compound  system  method  thermopower at 900 K for a doping level of 1e+18 cm⁻³ [μV K⁻¹]  thermopower at 900 K for a doping level of 1e+19 cm⁻³ [μV K⁻¹]  thermopower at 900 K for a doping level of 1e+20 cm⁻³ [μV K⁻¹]  thermopower at 900 K for a doping level of 1e+21 cm⁻³ [μV K⁻¹]
low-temperature covellite (copper monosulfide)  n-type carriers  HSE06 with spin–orbit coupling  16  16  17  20